{"formula": "polar orthorhombic (Pca21) ZrO2 with V on 3.12% of the cation sites and N on 1.56% of the anion sites", "case": "stress-free, one quasi-random Zr31VO63N cell, uniform polarization reversal through the tetragonal structure", "xc": "DFT (r2SCAN)", "remark": "not checked against measurements", "ferroelectric switching energy barrier [meV per formula unit]": 37.6, "ΔE(reversed − initial), same dopant site occupancy [meV per formula unit]": 3.7, "Ps = ΔP/2 along the c axis [μC/cm2]": 48.6}
{"formula": "polar orthorhombic (Pca2_1) Hf0.5Zr0.5O2, La on 6.25% of cation sites, compensating O vacancies on 1.56% of O sites, uncompensated O vacancies on 1.56% of O sites", "case": "σ = 0, one Hf15Zr15La2O62 SQS supercell, coherent polarization reversal with polar/spacer layer exchange", "xc": "r2SCAN+rVV10", "remark": "not checked against measurements", "ferroelectric switching energy barrier [meV per formula unit]": 61.0, "ΔE(reversed − initial), same dopant site occupancy [meV per formula unit]": 34.8, "Ps = ΔP/2 along the c axis [μC/cm2]": 46.8}
{"formula": "wurtzite AlN co-doped with Mg (8.33% of cation sites) and Hf (8.33% of cation sites)", "case": "+1% biaxially strained (0001) film, disorder represented by a single Al40Mg4Hf4N48 SQS, concerted polarization flip through the flat-layered hexagonal structure", "xc": "DFT (PBEsol)", "remark": "not checked against measurements", "ferroelectric switching energy barrier [meV per formula unit]": 223.1, "ΔE(reversed − initial), same dopant site occupancy [meV per formula unit]": 3.2, "Ps = ΔP/2 along the c axis [μC/cm2]": 117.2}
{"formula": "polar orthorhombic (Pca21) ZrO2 with La on 6.25% of the cation sites and Ta on 6.25% of the cation sites", "case": "(001) film at -2% biaxial strain, one quasi-random Zr28La2Ta2O64 cell, uniform polarization reversal with the polar and spacer layers swapping roles", "xc": "DFT (r2SCAN)", "remark": "not checked against measurements", "ferroelectric switching energy barrier [meV per formula unit]": 31.5, "ΔE(reversed − initial), same dopant site occupancy [meV per formula unit]": -3.8, "Ps = ΔP/2 along the c axis [μC/cm2]": 56.2}
{"formula": "wurtzite GaN co-doped with Mg (8.33% of cation sites) and Hf (8.33% of cation sites)", "case": "-2% biaxially strained (0001) film, disorder represented by a single Ga40Mg4Hf4N48 SQS, concerted polarization flip through the flat-layered hexagonal structure", "xc": "DFT (LDA)", "remark": "not checked against measurements", "ferroelectric switching energy barrier [meV per formula unit]": 551.4, "ΔE(reversed − initial), same dopant site occupancy [meV per formula unit]": 4.0, "Ps = ΔP/2 along the c axis [μC/cm2]": 138.3}
{"formula": "Al- and V-codoped o-ZrO2 (Pca2₁), Al at 3.12% and V at 3.12% of the cation sublattice", "case": "fully relaxed, one Zr30AlVO64 SQS, lowest unconstrained polarization switching pathway found for 32 f.u.", "xc": "DFT (PBEsol)", "remark": "not checked against measurements", "ferroelectric switching energy barrier [meV per formula unit]": 11.2}
{"formula": "polar orthorhombic (Pca21) Hf0.75Zr0.25O2 with Ti on 3.12% of the cation sites", "case": "stress-free, one quasi-random Hf23Zr8TiO64 cell, uniform polarization reversal through the tetragonal structure", "xc": "DFT (PBEsol)", "remark": "not checked against measurements", "ferroelectric switching energy barrier [meV per formula unit]": 62.6, "ΔE(reversed − initial), same dopant site occupancy [meV per formula unit]": -0.7, "Ps = ΔP/2 along the c axis [μC/cm2]": 54.4}
{"formula": "La- and P-codoped o-HfO2 (Pca2₁), La at 3.12% and P at 3.12% of the cation sublattice", "case": "σ = 0, one Hf30LaPO64 SQS supercell, coherent polarization reversal with polar/spacer layer exchange", "xc": "HSE06 on r2SCAN+rVV10 geometries", "remark": "not checked against measurements; may be too low, as this method's own top may lie elsewhere; another path to the same state is lower", "ferroelectric switching energy barrier [meV per formula unit]": 40.8}
{"formula": "wurtzite AlN co-doped with Ca (16.7% of cation sites) and Hf (16.7% of cation sites)", "case": "(0001) film under +1% biaxial strain, one quasirandom Al32Ca8Hf8N48 supercell, lowest of the unconstrained polarization-reversal paths found, 48 f.u. reversed", "xc": "DFT (r2SCAN)", "remark": "not checked against measurements", "ferroelectric switching energy barrier [meV per formula unit]": 43.5}
{"formula": "wurtzite GaN with In on 16.7% of the cation sites", "case": "(0001) film at +1% biaxial strain, one quasi-random Ga40In8N48 cell, uniform polarization reversal through the layered hexagonal structure", "xc": "DFT (LDA)", "remark": "not checked against measurements", "ferroelectric switching energy barrier [meV per formula unit]": 505.6, "ΔE(reversed − initial), same dopant site occupancy [meV per formula unit]": 0.1, "Ps = ΔP/2 along the c axis [μC/cm2]": 127.3}
{"formula": "Y-substituted polar orthorhombic HfO2 with Y on 6.25% of cation sites and 1.56% of the O sites vacant to compensate it", "case": "(111) film under -3% biaxial strain, one quasirandom Hf30Y2O63 supercell, lowest of the unconstrained polarization-reversal paths found, 32 f.u. reversed", "xc": "DFT (LDA)", "remark": "not checked against measurements; the path passes a structure below both polar states; the saddle is unconfirmed", "ferroelectric switching energy barrier [meV per formula unit]": 21.7}
{"formula": "wurtzite Al0.67Sc0.33N with Y on 16.7% of the cation sites", "case": "(0001) film at 0% biaxial strain, one quasi-random Al24Sc16Y8N48 cell, lowest unconstrained path found for polarization reversal in 48 formula units", "xc": "DFT (PBEsol)", "remark": "not checked against measurements", "ferroelectric switching energy barrier [meV per formula unit]": 40.9}
{"formula": "polar orthorhombic (Pca21) HfO2 with Ca on 3.12% of the cation sites and Ta on 6.25% of the cation sites", "case": "stress-free, one quasi-random Hf29Ta2CaO64 cell, uniform polarization reversal with oxygen crossing the cation planes, through Pbcm", "xc": "r2SCAN+rVV10", "remark": "not checked against measurements", "ferroelectric switching energy barrier [meV per formula unit]": 163.6, "ΔE(reversed − initial), same dopant site occupancy [meV per formula unit]": -0.1, "Ps = ΔP/2 along the c axis [μC/cm2]": 67.9}
{"formula": "polar orthorhombic (Pca21) ZrO2 with Ce on 6.25% of the cation sites", "case": "(001) film under +2% biaxial strain, one quasirandom Zr30Ce2O64 supercell, lowest of the unconstrained polarization-reversal paths found, 32 f.u. reversed", "xc": "DFT (LDA)", "remark": "not checked against measurements; the path passes a structure below both polar states", "ferroelectric switching energy barrier [meV per formula unit]": 22.9}
{"formula": "wurtzite ZnO co-doped with Na (8.33% of cation sites) and In (8.33% of cation sites)", "case": "unstressed, one Zn40Na4In4O48 SQS, uniform polarity inversion across the flat-layer hexagonal state", "xc": "r2SCAN+rVV10", "remark": "not checked against measurements", "ferroelectric switching energy barrier [meV per formula unit]": 59.4, "ΔE(reversed − initial), same dopant site occupancy [meV per formula unit]": 6.4, "Ps = ΔP/2 along the c axis [μC/cm2]": 77.5}
{"formula": "polar orthorhombic (Pca21) HfO2 with Ca on 6.25% of the cation sites and compensating vacancies on 3.12% of the O sites", "case": "(111) film at +2% biaxial strain, one quasi-random Hf30Ca2O62 cell, uniform polarization reversal with oxygen crossing the cation planes, through Pbcm", "xc": "DFT (LDA)", "remark": "not checked against measurements", "ferroelectric switching energy barrier [meV per formula unit]": 159.4, "ΔE(reversed − initial), same dopant site occupancy [meV per formula unit]": -1.1, "Ps = ΔP/2 along the c axis [μC/cm2]": 67.3}
{"formula": "Mg- and Mo-codoped o-HfO2 (Pca2₁), Mg at 3.12% and Mo at 3.12% of the cation sublattice", "case": "σ = 0, one Hf30MgMoO64 SQS supercell, coherent polarization reversal with polar/spacer layer exchange", "xc": "DFT (PBEsol)", "remark": "not checked against measurements; another path to the same state is lower", "ferroelectric switching energy barrier [meV per formula unit]": 70.0}
{"formula": "vacancy-compensated Mg-doped wurtzite AlN (Mg on 6.25% of cation sites, vacancies on 2.08% of N sites)", "case": "fully relaxed, one Al45Mg3N47 SQS, lowest unconstrained polarization switching pathway found for 48 f.u.", "xc": "HSE06 on r2SCAN+rVV10 geometries", "remark": "not checked against measurements", "ferroelectric switching energy barrier [meV per formula unit]": 77.8}
{"formula": "Sc- and V-codoped o-ZrO2 (Pca2₁), Sc at 3.12% and V at 3.12% of the cation sublattice", "case": "fully relaxed, one Zr30ScVO64 SQS, lowest unconstrained polarization switching pathway found for 32 f.u.", "xc": "HSE06 on r2SCAN+rVV10 geometries", "remark": "not checked against measurements; its saddle is one of uniform reversal", "ferroelectric switching energy barrier [meV per formula unit]": 20.5}
{"formula": "wurtzite AlN with In on 16.7% of the cation sites and Gd on 16.7% of the cation sites", "case": "stress-free, one quasi-random Al32In8Gd8N48 cell, uniform polarization reversal through the layered hexagonal structure", "xc": "r2SCAN+rVV10", "remark": "not checked against measurements", "ferroelectric switching energy barrier [meV per formula unit]": 283.3, "ΔE(reversed − initial), same dopant site occupancy [meV per formula unit]": 0.1, "Ps = ΔP/2 along the c axis [μC/cm2]": 117.4}
{"formula": "Mg-substituted polar orthorhombic Hf0.25Zr0.75O2 with Mg on 3.12% of cation sites and 1.56% of the O sites vacant to compensate it", "case": "stress-free, single Zr24Hf7MgO63 special quasirandom structure, collective polarization reversal through the Pbcm intermediate with oxygen crossing the cation planes", "xc": "DFT (PBEsol)", "remark": "not checked against measurements", "ferroelectric switching energy barrier [meV per formula unit]": 136.3, "ΔE(reversed − initial), same dopant site occupancy [meV per formula unit]": 0.1, "Ps = ΔP/2 along the c axis [μC/cm2]": 65.7}
{"formula": "polar orthorhombic (Pca21) Hf0.5Zr0.5O2 with La on 6.25% of the cation sites and H on 3.12% of the anion sites", "case": "zero stress, single Hf15Zr15La2O62H2 SQS, homogeneous polarization switching via the tetragonal phase", "xc": "HSE06 on r2SCAN+rVV10 geometries", "remark": "not checked against measurements", "ferroelectric switching energy barrier [meV per formula unit]": 61.2}
{"formula": "wurtzite Al0.75Sc0.25N co-doped with Mg (4.17% of cation sites) and Zr (4.17% of cation sites)", "case": "unstressed, one Al32Sc12Zr2Mg2N48 SQS, uniform polarity inversion across the flat-layer hexagonal state", "xc": "DFT (PBEsol)", "remark": "not checked against measurements", "ferroelectric switching energy barrier [meV per formula unit]": 60.2, "ΔE(reversed − initial), same dopant site occupancy [meV per formula unit]": 10.5, "Ps = ΔP/2 along the c axis [μC/cm2]": 109.4}
{"formula": "polar orthorhombic (Pca2_1) Hf0.5Zr0.5O2, Sr on 3.12% of cation sites, compensating O vacancies on 1.56% of O sites, uncompensated O vacancies on 1.56% of O sites", "case": "stress-free, single Zr16Hf15SrO62 special quasirandom structure, collective polarization reversal through the Pbcm intermediate with oxygen crossing the cation planes", "xc": "DFT (LDA)", "remark": "not checked against measurements", "ferroelectric switching energy barrier [meV per formula unit]": 140.8, "ΔE(reversed − initial), same dopant site occupancy [meV per formula unit]": 7.9, "Ps = ΔP/2 along the c axis [μC/cm2]": 65.9}
{"formula": "wurtzite GaN co-doped with Be (16.7% of cation sites) and Zr (16.7% of cation sites)", "case": "unstressed, one Ga32Be8Zr8N48 SQS, uniform polarity inversion across the flat-layer hexagonal state", "xc": "HSE06 on r2SCAN+rVV10 geometries", "remark": "not checked against measurements", "ferroelectric switching energy barrier [meV per formula unit]": 287.8}
{"formula": "polar orthorhombic (Pca21) ZrO2 with Y on 6.25% of the cation sites and W on 3.12% of the cation sites", "case": "stress-free, one quasi-random Zr29Y2WO64 cell, uniform polarization reversal with oxygen crossing the cation planes, through Pbcm", "xc": "r2SCAN+rVV10", "remark": "not checked against measurements", "ferroelectric switching energy barrier [meV per formula unit]": 128.8, "ΔE(reversed − initial), same dopant site occupancy [meV per formula unit]": 0.6, "Ps = ΔP/2 along the c axis [μC/cm2]": 66.8}
{"formula": "Mg-substituted polar orthorhombic ZrO2 with Mg on 6.25% of cation sites and 3.12% of the O sites vacant to compensate it", "case": "(111) film under 0% biaxial strain, one quasirandom Zr30Mg2O62 supercell, lowest of the unconstrained polarization-reversal paths found, 32 f.u. reversed", "xc": "DFT (PBEsol)", "remark": "not checked against measurements", "ferroelectric switching energy barrier [meV per formula unit]": 10.7}
{"formula": "Tb-substituted polar orthorhombic HfO2 with Tb on 6.25% of cation sites and 1.56% of the O sites vacant to compensate it", "case": "zero stress, single Hf30Tb2O63 SQS, homogeneous polarization switching via the tetragonal phase", "xc": "DFT (r2SCAN)", "remark": "not checked against measurements; the tetragonal structure is distorted", "ferroelectric switching energy barrier [meV per formula unit]": 67.6, "ΔE(reversed − initial), same dopant site occupancy [meV per formula unit]": 21.0, "Ps = ΔP/2 along the c axis [μC/cm2]": 47.4}
{"formula": "HfO2 (polar orthorhombic, Pca2_1) co-doped with Al on 6.25% and Gd on 6.25% of cation sites, with charge-compensating vacancies on 3.12% of the O sublattice", "case": "stress-free, single Hf28Al2Gd2O62 special quasirandom structure, collective polarization reversal through the Pbcm intermediate with oxygen crossing the cation planes", "xc": "DFT (PBEsol)", "remark": "not checked against measurements; the polar phase is strongly distorted", "ferroelectric switching energy barrier [meV per formula unit]": 158.2, "ΔE(reversed − initial), same dopant site occupancy [meV per formula unit]": 22.8, "Ps = ΔP/2 along the c axis [μC/cm2]": 84.2}
{"formula": "wurtzite GaN with Mg on 8.33% of the cation sites and Zr on 8.33% of the cation sites", "case": "(0001) film at 0% biaxial strain, one quasi-random Ga40Mg4Zr4N48 cell, lowest unconstrained path found for polarization reversal in 48 formula units", "xc": "DFT (LDA)", "remark": "not checked against measurements", "ferroelectric switching energy barrier [meV per formula unit]": 103.7}
{"formula": "polar orthorhombic (Pca21) ZrO2 with Lu on 6.25% of the cation sites and compensating vacancies on 1.56% of the O sites", "case": "(001) film at +2% biaxial strain, one quasi-random Zr30Lu2O63 cell, uniform polarization reversal with the polar and spacer layers swapping roles", "xc": "DFT (r2SCAN)", "remark": "not checked against measurements", "ferroelectric switching energy barrier [meV per formula unit]": 11.7, "ΔE(reversed − initial), same dopant site occupancy [meV per formula unit]": 6.4, "Ps = ΔP/2 along the c axis [μC/cm2]": 38.2}
{"formula": "polar orthorhombic (Pca21) HfO2 with Pr on 6.25% of the cation sites and compensating vacancies on 1.56% of the O sites", "case": "stress-free, one quasi-random Hf30Pr2O63 cell, uniform polarization reversal with oxygen crossing the cation planes, through Pbcm", "xc": "DFT (PBEsol)", "remark": "not checked against measurements", "ferroelectric switching energy barrier [meV per formula unit]": 153.7, "ΔE(reversed − initial), same dopant site occupancy [meV per formula unit]": 4.7, "Ps = ΔP/2 along the c axis [μC/cm2]": 66.6}